Calculated properties

1. SiO2/Si(110), Si atom (bonded to 1 H at 1.59 Å and 3 Si at 2.32 to 2.34 Å; bonded to the added H; 6.4 Å into the Si from the interface) at interstitial H (charge +1; 7.8 Å into the Si from the interface) in a stack: HSE06 ΔSCF (remark: atoms' shifts narrowly missed their lab check; one small model of the interface; the frozen core made Si's shifts 12% too large in test molecules) Si 2p core-level shift relative to the mean binding energy inside defect-free Si 1.12 eV
2. SiO2 on Si3N4, Si atom (bonded to 4 O at 1.58 to 1.80 Å; 2.7 Å from the defect's centre; 3.3 Å into the amorphous SiO2 from the interface) at an O vacancy (charge +2; 5.2 Å into the amorphous SiO2 from the interface) in a stack: HSE06 ΔSCF (remark: atoms' shifts narrowly missed their lab check; one small model of the interface; the frozen core made Si's shifts 12% too large in test molecules; not converged with the cell's size) Si 2p core-level shift (CLS) referenced to the same atom in the defect-free cell 1.80 eV
3. 4H-carborundum, Cl_C, 4H polytype, charge +1, on the C site with 4 Si at 1.88 to 1.90 Å, atom: Si with 3 C at 1.84 to 1.85 Å and 3 Si at 2.48 to 2.50 Å, 2.6 Å from the defect: r2SCAN ΔSCF (remark: such values missed their lab check; the ground state's spin is unsure; the frozen core may make Si's shifts 10 to 20% too large) Si 2p core-level shift relative to the same site in the perfect crystal -0.87 eV, Si 2p BE shift referenced to the mean over Si sites in the pristine host -0.89 eV, Si 2p BE shift due to initial-state effects, relative to the same lattice site in the pristine bulk -0.34 eV, final-state contribution to the Si 2p core-level shift relative to the same site in the perfect crystal -0.53 eV
4. Si0.5Ge0.5 biaxially strained to match the underlying Si(001) substrate, Si atom (bonded to 2 Ge at 2.39 Å and 1 Si at 2.48 Å; 2.0 Å from the defect's centre; 4.9 Å into the Si0.5Ge0.5 from the interface) at a Si vacancy (charge 0; 3.5 Å into the Si0.5Ge0.5 from the interface) in a stack: r2SCAN ΔSCF on HSE06 geometries (remark: atoms' shifts narrowly missed their lab check; one small model of the interface; the frozen core made Si's shifts 12% too large in test molecules) Si 2p core-level shift (CLS) referenced to the same atom in the defect-free cell 0.01 eV
5. SiO2/4H-SiC(1-100), Si atom (bonded to 4 O at 1.59 to 1.77 Å; 3.9 Å from the defect's centre; 3.0 Å into the amorphous SiO2 from the interface) at an O vacancy (charge +2; 4.6 Å into the amorphous SiO2 from the interface) in a stack: HSE06 ΔSCF (remark: atoms' shifts narrowly missed their lab check; one small model of the interface; atoms move off their sites; the frozen core made Si's shifts 12% too large in test molecules; includes this model's interface dipole; not converged with the cell's size) ΔE_B(Si 2p) relative to the mean E_B inside the 4H-SiC without the defect 3.81 eV
6. orthorhombic Hf0.5Zr0.5O2(100) on amorphous SiO2, Si atom (bonded to 4 O at 1.58 to 1.70 Å; 1.0 Å from the defect's centre; 1.0 Å into the amorphous SiO2 from the interface) at an O vacancy with added 2 H (charge +2; 0.7 Å into the amorphous SiO2 from the interface) in a stack: HSE06 ΔSCF (remark: atoms' shifts narrowly missed their lab check; one small model of the interface; the alloy is an ordered stand-in; includes a wider rearrangement of the stack; the frozen core made Si's shifts 12% too large in test molecules) Si 2p core-level shift (CLS) referenced to the same atom in the defect-free cell 0.72 eV
7. alpha-aluminum(III) oxide, Si_Al–Mg_Al pair, charge 0, atom: Si with 6 O at 1.80 to 1.84 Å, part of the defect: HSE06 ΔSCF on r2SCAN geometries (remark: such values missed their lab check; the frozen core may make Si's shifts 10 to 20% too large) Si 2p BE shift referenced to the silicon-on-aluminum defect with charge +1 -0.51 eV
8. Si2N2O/Si(001), Si atom (bonded to 3 N at 1.67 to 1.74 Å and 1 O at 1.87 Å; 1.9 Å from the defect's centre; 2.1 Å into the amorphous Si2N2O from the interface) at an N vacancy (charge +1; 2.7 Å into the amorphous Si2N2O from the interface) in a stack: r2SCAN ΔSCF on HSE06 geometries (remark: atoms' shifts narrowly missed their lab check; one small model of the interface; atoms move off their sites; the frozen core made Si's shifts 12% too large in test molecules; includes this model's interface dipole) Si 2p core-level shift relative to the mean binding energy inside defect-free Si 3.80 eV
9. Si4O5N2/Si(001), Si atom (bonded to 1 N at 1.80 Å and 3 Si at 2.29 to 2.45 Å; 1.0 Å from the defect's centre; 1.3 Å into the amorphous Si4O5N2 from the interface) at an N vacancy (charge -1; 1.6 Å into the amorphous Si4O5N2 from the interface) in a stack: r2SCAN ΔSCF on HSE06 geometries (remark: atoms' shifts narrowly missed their lab check; one small model of the interface; the frozen core made Si's shifts 12% too large in test molecules; not converged with the cell's size) Si 2p core-level shift (CLS) referenced to the same atom in the defect-free cell -2.16 eV
10. model 2 of the amorphous SiO2/amorphous InGaZnO4 heterostructure, Si atom (bonded to 3 O at 1.61 to 1.62 Å and 1 N at 1.69 Å; bonded to the added N; 5.2 Å into the amorphous SiO2 from the other interface) at an O vacancy with added NH (charge 0; 6.3 Å into the amorphous SiO2 from the interface) in a stack: PBEsol ΔSCF on HSE06 geometries (remark: atoms' shifts narrowly missed their lab check; one small model of the interface; the frozen core made Si's shifts 12% too large in test molecules) Si 2p core-level shift (CLS) referenced to the same atom in the defect-free cell -0.39 eV, initial-state part of the defect-induced Si 2p BE shift (same atom, with vs. without the defect) -0.29 eV, core-hole screening contribution to the Si 2p shift with respect to the same atom in the absence of the defect -0.10 eV
11. Hf0.5Zr0.5O2 on SiO2/Si(001), Si atom (bonded to 4 O at 1.59 to 1.77 Å; 2.9 Å from the defect's centre; 1.5 Å into the amorphous SiO2 from the Si/SiO2 interface at the channel's lower face) at an O vacancy (charge +2; 2.3 Å into the amorphous SiO2 from the SiO2/Hf0.5Zr0.5O2 interface nearest the channel's lower face) in a stack: r2SCAN ΔSCF on HSE06 geometries (remark: atoms' shifts narrowly missed their lab check; one small model of the interface; includes a wider rearrangement of the stack; atoms move off their sites; the frozen core made Si's shifts 12% too large in test molecules; includes this model's interface dipole) Si 2p core-level shift relative to the mean binding energy inside defect-free Si 4.55 eV
12. SiO2/strained-Si0.75Ge0.25(001) (in-plane lattice constant of Si), Si atom (bonded to 4 Si at 2.34 to 2.63 Å; 2.1 Å from the defect's centre; 3.5 Å into the Si0.75Ge0.25 from the interface) at a Ge vacancy (charge 0; 2.1 Å into the Si0.75Ge0.25 from the interface) in a stack: HSE06 ΔSCF (remark: atoms' shifts narrowly missed their lab check; one small model of the interface; the alloy is an ordered stand-in; the frozen core made Si's shifts 12% too large in test molecules) Si 2p core-level shift (CLS) referenced to the same atom in the defect-free cell -0.45 eV
13. monoclinic zirconium(IV) oxide (P21/c), Si_Zr–Ge_Zr pair, charge -2, atom: Si with 4 O at 1.62 to 1.69 Å, part of the defect: PBEsol ΔSCF on r2SCAN geometries (remark: such values missed their lab check; the frozen core may make Si's shifts 10 to 20% too large) Si 2p BE shift referenced to the silicon-on-zirconium defect with charge 0 -0.72 eV
14. HfO2/SiO2 on Si0.75Ge0.25(001) strained to Si, Si atom (bonded to 2 H at 1.48 to 1.50 Å, 1 O at 1.65 Å and 1 Ge at 2.38 Å; bonded to the added H; 0.3 Å into the amorphous SiO2 from the Si0.75Ge0.25/SiO2 interface at the channel's lower face) at interstitial H (charge -1; 1.3 Å into the amorphous SiO2 from the Si0.75Ge0.25/SiO2 interface at the channel's lower face) in a stack: r2SCAN ΔSCF on HSE06 geometries (remark: atoms' shifts narrowly missed their lab check; one small model of the interface; the alloy is an ordered stand-in; the frozen core made Si's shifts 12% too large in test molecules) Si 2p core-level shift (CLS) referenced to the same atom in the defect-free cell -0.32 eV
15. HfO2 on Si(001), Si atom (bonded to 1 P at 2.33 Å and 3 Si at 2.37 to 2.42 Å; bonded to the added P; 1.6 Å into the Si from the interface) at a Si dangling bond (backed by two Si and one O) with P in place of the Si (charge 0; 0.4 Å into the Si from the interface) in a stack: PBEsol ΔSCF on HSE06 geometries (remark: atoms' shifts narrowly missed their lab check; one small model of the interface; the frozen core made Si's shifts 12% too large in test molecules) Si 2p core-level shift (CLS) referenced to the same atom in the defect-free cell 0.24 eV, initial-state part of the defect-induced Si 2p BE shift (same atom, with vs. without the defect) 0.29 eV, core-hole screening contribution to the Si 2p shift with respect to the same atom in the absence of the defect -0.05 eV
16. Si3N4 on the polar planes of Al0.25Ga0.75N, Si atom (bonded to 4 N at 1.74 to 1.91 Å; 4.1 Å from the defect's centre; 2.2 Å into the amorphous Si3N4 from the interface at the metal face (0001) of Al0.25Ga0.75N) at a Ga dangling bond (backed by three N) (charge +1; 1.1 Å into the Al0.25Ga0.75N from the interface at the metal face (0001) of Al0.25Ga0.75N) in a stack: PBEsol ΔSCF on HSE06 geometries (remark: atoms' shifts narrowly missed their lab check; one small model of the interface; the frozen core made Si's shifts 12% too large in test molecules) ΔBE(Si 2p) vs. the interior mean of defect-free amorphous Si3N4 0.81 eV, ΔE_init(Si 2p) relative to the mean binding energy inside defect-free a-Si3N4 0.99 eV, Si 2p final-state shift, referenced to the mean peak position in the interior of the pristine amorphous Si3N4 -0.18 eV